Li2Mn3O2F4 (C2) was studied in r2SCAN+U, where its formation energy equals -2.60 eV per atom.
Within r2SCAN meta-GGA, ScCr2AsO8 (No. 44) is found to have a formation energy of -2.21 eV per atom.
Within r2SCAN meta-GGA, Mn2Cu4InSn (No. 123) is found to have a formation energy of -0.03 eV per atom.
half-Heusler ZrCoBi was studied in r2SCAN+rVV10, where its formation energy equals -0.44 eV per atom.
Within r2SCAN meta-GGA, TmCuO3 (P63/mmc) is found to have a formation energy of -2.29 eV per atom.
When Li4SiO4 (P21/m) is measured, the formation enthalpy is -2.683 eV/atom (298 K). Within HSE06 hybrid DFT, Li4SiO4 (P42/nmc) is found to have a formation energy of -2.40 eV per atom.
Within r2SCAN+rVV10, Ra2ZnSb2 (No. 72) is found to have a formation energy of -0.97 eV per atom.
In experiments on LiAlSiO4 (eucryptite), the formation enthalpy is -507.1 kcal/mol (298 K). LiAlSiO4 (No. 82) was studied in r2SCAN+D4, where its formation energy equals -3.02 eV per atom.
Within GGA-PBE, SmZn3 (No. 194) is found to have a formation energy of -0.32 eV per atom.
Within r2SCAN+U, K3U4O12 (R-3m) is found to have a formation energy of -2.45 eV per atom.
CaC2O5 (No. 43) was studied in GGA-PBE, where its formation energy equals -1.82 eV per atom.
In experiments on Ge2Sb2Te5 (P-3m1), the formation enthalpy is -96.16 kJ/mol (layered tetradymite-like, 298 K, silver-saturated, extrapolated from 455-505 K, EMF of galvanic cells). Within r2SCAN+rVV10, hexagonal GST-225 is found to have a formation energy of -0.07 eV per atom.
Ti4H3 (No. 215) was studied in r2SCAN meta-GGA, where its formation energy equals -0.28 eV per atom.
Ni5TiO2F10 (No. 113) was studied in r2SCAN+U, where its formation energy equals -2.41 eV per atom.
RbMn2AsS (No. 63) was studied in r2SCAN+rVV10, where its formation energy equals -0.95 eV per atom.
TlCu2I3 (No. 63) was studied in r2SCAN meta-GGA, where its formation energy equals -0.38 eV per atom.